Calculations on a neutral missing Cu atom (next to 5 Al, 2 Cu and 3 Pt) in Al4 Cu3 Pt2 (P2/m) (36-atom supercell) with SG4 yield an electronic DOS in a window of about ±0.4 eV centered on the Fermi energy of 0.372 states/eV per atom.
With HSE06, we obtain for Y2Rh3GaGe4 (P-4m2) an electronic DOS in a window of about ±0.4 eV centered on the Fermi energy of 0.356 states/eV per atom.
Calculations on an In dopant on a Sb site in anti-Th3P4-type Gd4Sb3 (site fraction 1/12) with r2SCAN yield an electronic DOS in a window of about ±0.4 eV centered on the Fermi energy of 0.420 states/eV per atom, a DOS spin polarization near EF of 69.63 %, a total magnetization of the cell of 122 μB and a highest spin moment of any atom of 7.452 μB.
With HSE06, we obtain for a neutral missing Cd atom in Cd3 Zr1 (Pm-3m) (32-atom supercell) an electronic DOS in a window of about ±0.4 eV centered on the Fermi energy of 0.654 states/eV per atom.
Calculations on a Sc dopant on a La site (3-fold site) in B2 C1 La1 (R-3m) (site fraction 1/6) with HISS yield an electronic DOS in a window of about ±0.4 eV centered on the Fermi energy of 0.194 states/eV per atom.
With mBEEF, we obtain for a neutral missing Sc atom (next to 1 As, 3 Bi and 2 P) in ordered Sc2P0.5As0.5Bi (P2/m) (32-atom supercell) an electronic DOS in a window of about ±0.4 eV centered on the Fermi energy of 0.310 states/eV per atom.
Calculations on GaMg3 (Pm-3m) with HSE06 yield an electronic DOS in a window of about ±0.4 eV centered on the Fermi energy of 0.301 states/eV per atom.
Calculations on a Te dopant on a P site in P1 Se2 Sr4 (Cmcm) (site fraction 1/6) with PBEsol yield an electronic DOS in a window of about ±0.4 eV centered on the Fermi energy of 0.497 states/eV per atom.
Calculations on a Ga dopant on a Si site (next to 3 Co and 6 Nb) in Co3 Ge1 Nb3 Si2 (P-6) (25% Ga substitution) with LAK yield an electronic DOS in a window of about ±0.4 eV centered on the Fermi energy of 0.611 states/eV per atom, a DOS spin polarization near EF of -4.49 %, a total magnetization of the cell of 9.613 μB and a highest spin moment of any atom of 1.411 μB.
With r2SCAN, we obtain for a neutral Fe vacancy in Fe3GaGe2 (P6/mmm) (36-atom cell) an electronic DOS in a window of about ±0.4 eV centered on the Fermi energy of 0.459 states/eV per atom, a DOS spin polarization near EF of -25.14 %, a total magnetization of the cell of 34.64 μB and a highest spin moment of any atom of 2.376 μB.
Calculations on a P dopant on a N site in ε-Ni3N (25% P substitution) with PBEsol yield an electronic DOS in a window of about ±0.4 eV centered on the Fermi energy of 0.674 states/eV per atom.
With optB86b-vdW, we obtain for Ca6 Mo1 O8 (Fm-3m) an electronic DOS in a window of about ±0.4 eV centered on the Fermi energy of 0.257 states/eV per atom, a DOS spin polarization near EF of 97.20 % and a highest spin moment of any atom of 1.531 μB.
Calculations on a neutral missing Ru atom (14-fold site) in Ga4 Pt1 Ru3 (R-3m) (32-atom supercell) with HSE12 yield an electronic DOS in a window of about ±0.4 eV centered on the Fermi energy of 0.243 states/eV per atom.
Calculations on a neutral Pt vacancy (5-fold site) in Y2MnPt3Al4 (P-4m2) (30-atom cell) with HSE12s yield an electronic DOS in a window of about ±0.4 eV centered on the Fermi energy of 0.484 states/eV per atom, a DOS spin polarization near EF of -2.88 %, a total magnetization of the cell of 11.65 μB and a highest spin moment of any atom of 4.354 μB.
With HSE06, we obtain for a neutral Nb vacancy (12-fold site) in Nb3VRu4 (P4/mmm) (32-atom cell) an electronic DOS in a window of about ±0.4 eV centered on the Fermi energy of 0.665 states/eV per atom.
Calculations on a Ru dopant on a Pd site (site 2 of 2) in D022 NbPd3 (I4/mmm) (site fraction 1/27) with HSE06 yield an electronic DOS in a window of about ±0.4 eV centered on the Fermi energy of 0.355 states/eV per atom.